With transition-state theory on optB88-vdW//r²SCAN+rVV10 (no better than guessing on published processes), we obtain for the initial uptake of Mo(CO)6 with no inhibitor on bare Mo(110) versus hydroxylated wurtzite ZnO(0001), with 5.6 bridging OH per nm² (precursor at 10 Pa) (remark: r2SCAN+rVV10 missed its lab check on sticking probabilities; first steps on ideal surfaces, not a film's selectivity; the limits are for a further step that takes 1 s or no time; this approach missed its lab check on selectivity; uptake on Mo(110) may be too high) a lower limit of log10 of the uptake-rate ratio Mo(110)/ZnO at 150 °C of 2.5, a lower limit of log10 of the uptake-rate ratio Mo(110)/ZnO at 250 °C of 3.0, a lower limit of log10 of the uptake-rate ratio Mo(110)/ZnO at 350 °C of 3.3, an orders of magnitude by which uptake on Mo(110) is faster than on ZnO at 150 °C, upper limit of 5.0, an orders of magnitude by which uptake on Mo(110) is faster than on ZnO at 250 °C, upper limit of 7.6 and an orders of magnitude by which uptake on Mo(110) is faster than on ZnO at 350 °C, upper limit of 7.0.